Calculated properties

According to r2SCAN meta-GGA, Ga1 In1 Sc1 Zn1 (Pmmm, orthorhombic) has a DOS at EF of 0.29 per eV per atom.
At the r2SCAN meta-GGA level, Au2 La2 Zn3 (C2/m, monoclinic) shows a second-order elastic constant C44 of 23.0 GPa, a second-order elastic constant C55 of 17.4 GPa, a second-order elastic constant C66 of 27.4 GPa, a second-order elastic constant C15 of 3.0 GPa, a second-order elastic constant C25 of -18.1 GPa and a second-order elastic constant C35 of -4.8 GPa.
According to r2SCAN meta-GGA, Ca1 Ni1 Zn2 (Cmcm, orthorhombic) has an optical absorption per unit volume of a small spherical particle in water between 400 and 700 nm of 23 μm²/μm³ and an optical absorption per unit volume of a small spherical particle in water between 700 and 1350 nm of 5.1 μm²/μm³.
At the r2SCAN meta-GGA level, Ge1 Pt1 Sm1 (Pnma, orthorhombic) shows an optical absorption per unit volume of a small spherical particle in water between 400 and 700 nm of 16 μm²/μm³ and an optical absorption per unit volume of a small spherical particle in water between 700 and 1350 nm of 7.1 μm²/μm³.
At the r2SCAN+rVV10 level, Cd1 Cl6 Ru1 (C2/m, monoclinic) shows a conduction-band effective mass of 11.00 mₑ.
According to r2SCAN+rVV10, Ba1 Cd2 K2 Te4 (C2/m, monoclinic) has a formation energy of -1.14 eV/atom.
According to HSE06 hybrid DFT, Li₂GeS₃ (lithium metathiogermanate) (Cmc2₁, orthorhombic) has a calculated VBM–CBM gap of 3.51 eV.
According to r2SCAN meta-GGA, Cu1 Pd5 (C2/m, monoclinic) has a Js of 0.18 T and an electron spin polarisation at εF of -45 %.
According to r2SCAN meta-GGA, PdCuIn (I4mm) has a shortest Pd–Cu distance of 2.69 angstrom and a shortest Cu–In distance of 2.75 angstrom.
According to r2SCAN meta-GGA, Na2MgIrO4 (P2/m) has an Im ε_inter at ħω = 3 eV of 1.2 and an Im ε_inter at ħω = 5 eV of 1.1.
At the r2SCAN+U level, CaCu3Ga2Ru2O12 (C2/m) shows a principal component of the electric field gradient at the calcium site of -0.73 ×10²¹ V/m², an asymmetry parameter of the electric field gradient at Ca of 0.92, a size of the Ca NMR quadrupolar coupling CQ of 0.720 MHz, a Ca NQR frequency ν_NQR (highest line) of 0.140 MHz, a principal component of the electric field gradient at the gallium site of -4.96 ×10²¹ V/m² and an asymmetry parameter of the electric field gradient at Ga of 0.23.
According to r2SCAN+rVV10, F10 Se2 Sr1 (C2/c, monoclinic) has a second-order elastic constant C44 of 20.4 GPa, a second-order elastic constant C55 of 15.9 GPa, a second-order elastic constant C66 of 12.4 GPa, a second-order elastic constant C15 of 3.5 GPa, a second-order elastic constant C25 of 0.8 GPa and a second-order elastic constant C35 of -0.7 GPa.
According to r2SCAN+U, Ca3 Co1 Ir1 O6 (C2/c, monoclinic) has a second-order elastic constant C11 of 199 GPa, a second-order elastic constant C12 of 92.1 GPa, a second-order elastic constant C13 of 90.5 GPa, a second-order elastic constant C22 of 193 GPa, a second-order elastic constant C23 of 79.2 GPa and a second-order elastic constant C33 of 236 GPa.
At the r2SCAN meta-GGA level, Ba1 Bi2 F11 (Ibam, orthorhombic) shows a DOS at EF of 0.25 per eV per atom.
According to r2SCAN meta-GGA, Y2Ni3GaGe4 (P-4m2) has a bulk elastic modulus of 120 GPa.
At the r2SCAN meta-GGA level, LaCr4N4 (I4/m) shows a La 5d partial density of states at the Fermi level per eV per La atom of 0.051, a La 4f partial density of states at the Fermi level per eV per La atom of 0.029, a Cr 3d partial density of states at the Fermi level per eV per Cr atom of 0.30 and a N 2p partial density of states at the Fermi level per eV per N atom of 0.058.